Compound & System & Functional & Remark & Bader charge of C (ground state) [e] & Bader charge of C (with the core hole, counting its charge) [e] & Adsorbate's gain of Bader electrons with the core hole (which overstates the charge transfer) \\
\hline
Ru(0001), with a quarter layer of O in hcp hollows (2×2) & C atom (bonded to 3 H and Ga; C-Ga 2.03 Å) of intact adsorbed GaMe3, coverage 0.99 per nm² & r2SCAN on r2SCAN+rVV10 geometries & at best metastable, as a reacted form is lower & -0.42 & -1.23 & 0.40 \\